α-Ga<sub>2</sub>O<sub>3</sub> (R-3c) with Ti/(Ti+Ga) = 6.25% (2.6×10²¹ cm⁻³), q = 0 dopants in a periodic supercell, undoped-host r2SCAN lattice parameters, 1 site symmetry, scalar-relativistic by TASK on r2SCAN geometries (remark: not checked against measurements; another form is close in energy, and other methods may prefer it) => mean energy of the second-lowest minority-spin Ti d level in the conduction band above the valence band edge 7.55 eV, lower band edge of the second-lowest Ti d minority-spin level in the CB above the VB edge 7.01 eV, E<sub>top</sub> of the second-lowest minority-spin Ti-d resonance in the conduction band, relative to the valence-band maximum 8.40 eV, occupation of the second-lowest minority-spin Ti d level in the CB 0.0 %, Ti projection of the second-lowest Ti d level in the minority-spin conduction band 61 %